Within HSE06, a two-dimensional crystal of Ga1 S1 is found to have an electron affinity χ of 3.5 eV.
Within PET-OMat-S (machine-learned potential), ZrHfC2 [P4/mmm] is found to have a ΔEf of -1.0 eV atom⁻¹.
GeHf2C2Sn [P3m1] was studied in PBEsol, where its density of electronic states g(E) within roughly 0.2 eV on either side of the Fermi level equals 0.325 states/eV per atom.
cubic Ir2 La1 [Fd-3m] (+2.4% uniaxial strain along [110], other dimensions held) was studied in PBE (remark: doubtful), where its density of electronic states g(E) within roughly 0.2 eV on either side of the Fermi level equals 0.585 states/eV per atom.
Within SevenNet-l3i5 (machine-learned potential), monoclinic Nb1 O4 Y1 [P2/c] (+1% biaxial strain in the (010) plane) is found to have an energy relative to the unstrained structure of 2.237 meV/atom and an average in-plane stress (σxx + σyy)/2 (tensile > 0) of 2.783 GPa.
tetragonal Ba1 O9 Sr2 Ti3 [P4/mmm] was studied in optB88-vdW, where its calculated energy band gap equals 1.8 eV.
Within CHGNet 0.3.0 (machine-learned potential), tetragonal Ba3 O9 Sn1 Ti2 [P4/mmm] (+0.5% biaxial strain in the (100) plane) is found to have a volume of 14 A^3/atom.
tetragonal Bi1 Nb1 O6 Sn2 [P4/mmm] was studied in PBE, where its volume equals 16 A^3/atom.
Within PBE+U, monoclinic Ca2 O6 Ru1 V1 [P21/c] is found to have a ΔEf of -2.6 eV atom⁻¹.
Experiment gives MgSiO3 (enstatite, Pbca) a band gap of 8.8 eV (300 K, normal-incidence specular reflectance). high-temperature clinoenstatite (MgSiO3) [C2/c] was studied in PBE0@PBE, where its calculated energy band gap equals 7.1 eV.
Within MACE-MPA-0 (machine-learned potential), cubic Ca1 Li1 Pb2 [F-43m] (on the lattice of LiCaIn2) (remark: without LO-TO splitting) is found to have a top zone-centre optical mode of 256 cm-1.
Within vdW-DF-cx, cubic Cu3 Mg1 O4 [P-43m] is found to have a density of electronic states g(E) within roughly 0.2 eV on either side of the Fermi level of 0.934 states/eV per atom, a DOS spin polarization near EF of -18.93 % and a largest local spin magnetic moment μ_spin of 0.425 μ_B.
Within AM05, CdSn2ZnO4 [P4mm] is found to have a directionally averaged hole effective mass (harmonic mean) of 0.675 m_e.
Within PW91, Al2NP [P3m1] is found to have a volume of 15 A^3/atom.
Within PBE, monoclinic Ni1 Pt3 Si4 [Pm] (+2% biaxial strain in the (001) plane) is found to have a longest center-to-vertex distance in the Ni coordination polyhedron of 2.880 Å and a strain along the (001) plane normal of -1.926 %.
monoclinic Au1 I4 Li1 [P21/c] (+1.5% biaxial strain in the (001) plane, other dimensions held) was studied in PET-OMAD-S+D3(BJ) (machine-learned potential), where its energy relative to the unstrained structure equals 2.154 meV/atom and its average in-plane stress (σxx + σyy)/2 (tensile > 0) equals 0.743 GPa.
Within PBEsol, tetragonal ordered W0.5Mo0.5Ge0.25Si1.75 [P4mm] (-1.2% biaxial strain in the (001) plane) is found to have a density of electronic states g(E) within roughly 0.4 eV on either side of the Fermi level of 0.133 states/eV per atom.
tetragonal Ag1 Au1 Sn1 [I4/mmm] (+3% uniaxial strain along [110]) was studied in RPBE, where its density of electronic states g(E) within roughly 0.2 eV on either side of the Fermi level equals 0.342 states/eV per atom.
Within r2SCAN+rVV10, Th2CoAu3 [P-6m2] is found to have a net magnetization of 0.2 μ_B/atom.
Experiment gives MgSnO3 (phase not stated) an optical gap of 3.38 eV (film, direct allowed, spray-deposited from 1:1 Mg:Sn solution, annealed at 500 C, Tauc plot). Within PBE0@PBE, MgSnO3 [R3c] (-1% uniaxial strain along [0001]) is found to have a calculated energy band gap of 4.8 eV.
Within PET-OMat-S+D3(BJ) (machine-learned potential), PbSi3C4 [P3m1] is found to have an isotropic shear modulus μ (Hill approximation) of 123.5 GPa, an aggregate Young's modulus Y (VRH) of 298.2 GPa, an elastic stiffness constant C11 of 345.6 GPa, an elastic stiffness constant C12 of 82.10 GPa, an elastic stiffness constant C13 of 62.58 GPa and an elastic stiffness constant C33 of 425.5 GPa.
cubic As1 Te1 [Fm-3m] (-0.5% biaxial strain in the (111) plane) was studied in LDA, where its calculated energy band gap equals 0.0 eV.
Within PBEsol, orthorhombic O4 Sc1 Ta1 [Cmmm] is found to have a B0 of 203 GPa.
hexagonal Al1 C2 Ta3 [P63/mmc] (-0.75% biaxial strain in the (10-10) plane) was studied in SevenNet-0 (machine-learned potential), where its energy relative to the unstrained structure equals 1.343 meV/atom and its average in-plane stress (σxx + σyy)/2 (tensile > 0) equals -2.157 GPa.
rhombohedral Al1 Bi1 Sb2 Te6 [R3m] (+0.8% biaxial strain in the (0001) plane) was studied in optB88-vdW, where its volume equals 34 A^3/atom.
orthorhombic O8 Ti2 V1 W1 [C222] was studied in PBEsol, where its length of lattice vector a equals 5.467 Å, its lattice parameter b equals 9.126 Å, its length of lattice vector c equals 5.470 Å, its density equals 5.580 g cm⁻³, its mean NN distance equals 1.920 Å and its shortest V–X distance (X in the first shell) equals 1.971 Å.
Within PBE, hexagonal Mo1 S4 Ta1 [P-6m2] (remark: doubtful: it includes the strain energy of another functional's geometry) is found to have a ΔEf of -1.0 eV atom⁻¹.
Within LDA, rhombohedral MoS2 (+3.6% uniaxial strain along [11-20]) is found to have an energy relative to the unstrained structure of 13.71 meV/atom and a uniaxial stress (tension positive) of 6.964 GPa.
Within PBE, monoclinic Fe3 Ni4 [C2/m] (-1% biaxial strain in the (100) plane) is found to have a longest center-to-vertex distance in the Fe coordination polyhedron of 2.619 Å and a strain along the (100) plane normal of 0.994 %.
Within r2SCAN, rutile GeO2 [P42/mnm] (+1% biaxial strain in the (001) plane) is found to have a conduction-band effective mass of 0.26 m_e.
orthorhombic Ag1 S1 Te1 Y1 [Pmm2] was studied in AM05 (remark: doubtful: the gap is so narrow that the bands may be inverted), where its directionally averaged hole effective mass (harmonic mean) equals 0.679 m_e.
Experiment gives unstrained MnO (NaCl type, rhombohedrally distorted, R-3m) an ordered moment of 4.7 μB (for Mn). MnO [R-3m] (-3% biaxial strain in the (0001) plane) was studied in TPSS, where its largest local spin magnetic moment μ_spin equals 4.304 μ_B.